Computed values

Task: estimate the HSE06 on r2SCAN geometries result for a Ga atom (neighbours O at 1.84, 1.85, 1.88 and 1.88 Å; H at 2.18 Å; nearest metal Zn at 2.85 Å; 2.18 Å from the defect) at interstitial H (charge 0; as H on metal; nearest metals Zn at 1.7 Å, Ga at 2.2 Å, Zn at 2.8 Å, Ga at 2.8 Å and Ga at 3.0 Å) in amorphous InGaZnO₄ (remark: a learned potential made the glass; this form is never the stable one in HSE06).
Answer: net s spin on the atom (in its PAW sphere) -0.004 electrons, net p spin on the atom (in its PAW sphere) -0.002 electrons and net d spin on the atom (in its PAW sphere) 0.007 electrons